* bare Ru(0001), reaction OctPO3H2 → C8H18O3P* + H* (by O-H scission; OctPO3H2 = octylphosphonic acid), 1.57 nm² cell: optB88-vdW//r2SCAN+rVV10 (remark: not checked against measurements) reaction energy (from the separated reactants to the adsorbed products) -2.87 eV
* NHNH(ads) → 2 NH(ads) on Mo(110): rev-vdW-DF2 (remark: not checked against measurements) reaction energy (each species adsorbed separately) -2.44 eV